| Formula | Case | Method | Remark | Result |
|---|---|---|---|---|
| B at a Σ17(530)[001] STGB of bcc Mo | one impurity atom per 0.87 nm² | RPBE | the same calculation in r2SCAN missed its lab check | segregation energy from interstitial solution in bulk molybdenum to the energetically most favourable site (negative if bound) -2.95 eV |
| H at the coincidence interface of Mo(001) with TiN(001) | most stable interstitial site, one solute atom per 0.79 nm², matched at 8:9 surface cells, rotated by 45°, TiN strained by -0.7% and -0.7% | r2SCAN | not checked against measurements; an idealized interface, with no sites tried inside the TiN | segregation energy with respect to the interstitial solute in bulk Mo (negative if bound) -0.74 eV |